Computed values

At the r2SCAN+U level, Ge2VO6 [Cmmm] shows a net magnetic moment μ of 0.0 μ_B/atom.
According to r2SCAN+U, trirutile Ta2VO6 has a net magnetic moment μ of 0.0 μ_B/atom.
At the HSE06 level, MgZn5O6 [Pmn2_1] shows a net magnetic moment μ of 0.0 μ_B/atom.
According to r²SCAN, SrAl2ThO6 [P4/mmm] has a net magnetic moment μ of 0.0 μ_B/atom.
According to r²SCAN, D019 Fe3Ga has a net magnetic moment μ of 1.8 μ_B/atom.
According to r²SCAN, Ni3P2 [Cmcm] has a net magnetic moment μ of 0.0 μ_B/atom.
At the r²SCAN level, Zn2OH(OH) [Pmn2_1] shows a net magnetic moment μ of 0.0 μ_B/atom.
According to r2SCAN+rVV10, Ag4Mg13In2GeTe20 [I-4] has a net magnetic moment μ of 0.0 μ_B/atom.
According to r2SCAN+U, Ca16NdCu31O64 [P-1] (remark: 4f moments left out) has a net magnetic moment μ of 0.0 μ_B/atom.
At the r²SCAN level, Ba4Sb2O [Pcca] shows a net magnetic moment μ of 0.0 μ_B/atom.
According to r²SCAN, U3Hf6P10 [P1] has a net magnetic moment μ of 0.0 μ_B/atom.
According to r²SCAN, Ca2TiGeO6 [P2_1/c] has a net magnetic moment μ of 0.0 μ_B/atom.
According to HSE06, LiCuGa2O4 [P21] has a net magnetic moment μ of 0.0 μ_B/atom.
At the r²SCAN level, GeSi3 [P-3m1] shows a net magnetic moment μ of 0.0 μ_B/atom.
At the r²SCAN level, ScNbFeAl3 [P-3m1] shows a net magnetic moment μ of 0.1 μ_B/atom.
At the r2SCAN+rVV10 level, LiCuSnTe2 [Pnma] shows a net magnetic moment μ of 0.0 μ_B/atom.